With PBEsol on rescaled r²SCAN geometries, we obtain for an additional S atom in a-Ti₄₂Si₈N₅₀ (in one cell, at the highest saddle of the easiest endless path, with nearby atoms Ti 2.36, Ti 2.54, N 2.55, Ti 2.56, N 2.64, Ti 2.67, Ti 2.74, Ti 2.98 Å away, without zero-point energy) (remark: not checked against measurements; the glass itself settled at a site, which makes this unsure; a most stable site has a host atom moved to another place, and a lower one may have been missed; for H in metallic glasses such barriers are mostly above the measured ones; a learned potential made the glass) an activation energy of the diffusion coefficient of 4.94 eV.